Calculated properties

* [Ga(C₂O₄)(OH)(H₂O)₃]⁰(aq), octahedral, singlet, ligand bound by 2 carboxyl O; ligand, in any protonation state: oxalate: B3LYP-D4/C-PCM with 12 explicit outer waters mean Ga–O_carboxyl distance 1.998 Å, average Ga–O(hydroxide) bond length 1.901 Å, mean Ga–O(water) bond distance 2.043 Å, number of H-bonds donated to outer-shell waters 6, no. of H-bonds accepted from outer H₂O 7